DFT (r2SCAN) predicts that the recoil ejection of SiO2 from the surface of Si$_{0.5}$Ge$_{0.5}$(100)-(2×1) with one H on each dimer atom, then O added at 1.6 per nm² (kick along the outward normal to the group SiO2 as a whole with ligands that it shared with its neighbours, which has 1 Si-Si, 1 Si-Ge and 2 O-Si bonds to the surface and whose Si lies 2.70 Å below the highest atom, 1.22 nm² cell at 0 K) (remark: Bader's method divides the host's own bonds unreliably) has a net Bader charge of the kicked silicon atom prior to recoil of 1.84 e, a mean Bader charge on the bonded Ge neighbors before the kick of -0.07 e and a mean Bader charge on the bonded Si neighbors before the kick of 0.97 e.